Computed values

We ran r2SCAN on Pt in an interstitial position in Aurivillius-phase Ta2Bi2SrO9 [Cmc21] (remark: a lower state may be missing; the spin is unsure) and found that its number of unpaired electrons in the +5 charge state is 1, its number of unpaired electrons in the +4 charge state is 0.0, its number of unpaired electrons in the +2 charge state is 0.0 and its Pt local moment for q = +5 (PAW sphere) is 0.29 μ_B.
When Rh on the Te site in α-TeO2 [P41212] is calculated with r2SCAN (remark: the spin is unsure), the number of unpaired electrons in the +4 charge state is 3, the number of unpaired electrons in the +3 charge state is 2, the number of unpaired electrons in the +1 charge state is 2, the number of unpaired electrons in the -1 charge state is 0.0, the number of unpaired electrons in the -2 charge state is 1 and the number of unpaired electrons in the -3 charge state is 0.0.
We ran r2SCAN+rVV10 on Sr on the Ga site in ordered Ga0.5Al0.5Sb [P-4m2] (alloy with ordered site occupancies) and found that its number of unpaired electrons in the 0 charge state is 1, its number of unpaired electrons in the -1 charge state is 0.0 and its Sr local moment for q = 0 (PAW sphere) is 0.03 μ_B.
We ran r2SCAN on Ta on the Al site in ordered Ga0.875Al0.125As [F-43m] (alloy with ordered site occupancies) (remark: the spin is unsure) and found that its number of unpaired electrons in the +2 charge state is 0.0, its number of unpaired electrons in the +1 charge state is 1, its number of unpaired electrons in the 0 charge state is 2, its Ta local moment for q = +1 (PAW sphere) is 0.63 μ_B and its Ta local moment for q = 0 (PAW sphere) is 1.14 μ_B.
When Ir on the Sn site in inverse spinel SnZn2O4 [P4122] is calculated with r2SCAN (remark: the spin is unsure), the number of unpaired electrons in the +2 charge state is 3, the number of unpaired electrons in the +1 charge state is 2, the number of unpaired electrons in the 0 charge state is 1, the number of unpaired electrons in the -1 charge state is 0.0, the Ir local moment for q = +2 (PAW sphere) is 1.43 μ_B and the Ir local moment for q = +1 (PAW sphere) is 1.14 μ_B.
When Li on the Al site in ordered In0.125Al0.875N [Cm] (ordered alloy, Wyckoff position 2a, coordinated by 4 N at an average distance of 1.91 Å) is calculated with r2SCAN (remark: a lower state may be missing; the spin is unsure), the number of unpaired electrons in the -1 charge state is 1 and the number of unpaired electrons in the -2 charge state is 0.0.
When Ir on the Ge site in cristobalite-like GeSe2 [I-42d] is calculated with r2SCAN+rVV10 (remark: the spin is unsure), the number of unpaired electrons in the +1 charge state is 0.0, the number of unpaired electrons in the 0 charge state is 1, the number of unpaired electrons in the -1 charge state is 0.0, the number of unpaired electrons in the -2 charge state is 1, the number of unpaired electrons in the -3 charge state is 0.0 and the Ir local moment for q = 0 (PAW sphere) is 0.40 μ_B.
We ran r2SCAN+rVV10 on Bi on the S site in 1T-HfS2 (remark: the spin is unsure) and found that its number of unpaired electrons in the +5 charge state is 0.0, its number of unpaired electrons in the +4 charge state is 1, its number of unpaired electrons in the +3 charge state is 0.0, its number of unpaired electrons in the +1 charge state is 2, its number of unpaired electrons in the 0 charge state is 1 and its number of unpaired electrons in the -1 charge state is 0.0.
When Ca on the Si site in zircon-type ZrSiO4 is calculated with r2SCAN, the number of unpaired electrons in the +4 charge state is 0.0, the number of unpaired electrons in the +3 charge state is 1, the number of unpaired electrons in the +2 charge state is 0.0, the number of unpaired electrons in the +1 charge state is 1, the number of unpaired electrons in the 0 charge state is 0.0 and the number of unpaired electrons in the -1 charge state is 1.
When Ru on Al's site in Al7BN8 [Cm] (an ordered alloy, on the 4b site with 4 N neighbours at a mean 1.90 Å) is calculated with r2SCAN (remark: the spin is unsure), the number of unpaired electrons in the +3 charge state is 2, the number of unpaired electrons in the +2 charge state is 1, the number of unpaired electrons in the +1 charge state is 0.0, the number of unpaired electrons in the 0 charge state is 1, the number of unpaired electrons in the -1 charge state is 2 and the Ru local moment for q = +3 (PAW sphere) is 1.12 μ_B.
We ran r2SCAN on P on the Zn site in ordered Mg0.125Zn0.875Se [F-43m] (ordered-alloy host, Wyckoff position 24g, coordinated by 4 Se atoms (mean bond length 2.46 Å)) and found that its number of unpaired electrons in the +3 charge state is 0.0, its number of unpaired electrons in the +2 charge state is 1, its number of unpaired electrons in the +1 charge state is 0.0, its number of unpaired electrons in the 0 charge state is 1, its number of unpaired electrons in the -1 charge state is 0.0 and its P local moment for q = +2 (PAW sphere) is 0.13 μ_B.
When vanadium on the W site in WO3 [P21/c] is calculated with r2SCAN, the number of unpaired electrons in the +3 charge state is 0.0, the number of unpaired electrons in the +2 charge state is 1, the number of unpaired electrons in the +1 charge state is 0.0 and the number of unpaired electrons in the -1 charge state is 0.0.
When Sc on the Zr site in orthorhombic perovskite ZrPbO3 [Pbam] is calculated with r2SCAN, the number of unpaired electrons in the 0 charge state is 1 and the number of unpaired electrons in the -1 charge state is 0.0.
When Ca on the B site in cubic BAs [F-43m] is calculated with r2SCAN, the number of unpaired electrons in the +1 charge state is 0.0, the number of unpaired electrons in the 0 charge state is 1, the number of unpaired electrons in the -1 charge state is 0.0 and the Ca local moment for q = 0 (PAW sphere) is 0.02 μ_B.
When Ru on the Ge site in rutile GeO2 [P42/mnm] is calculated with r2SCAN (remark: the spin is unsure), the number of unpaired electrons in the +2 charge state is 0.0, the number of unpaired electrons in the 0 charge state is 2, the number of unpaired electrons in the -1 charge state is 1, the Ru local moment for q = 0 (PAW sphere) is 1.49 μ_B and the Ru local moment for q = -1 (PAW sphere) is 0.84 μ_B.
We ran r2SCAN on Te on S's site in Zn4SeS3 [P-43m] (an ordered alloy) and found that its number of unpaired electrons in the +1 charge state is 1 and its number of unpaired electrons in the 0 charge state is 0.0.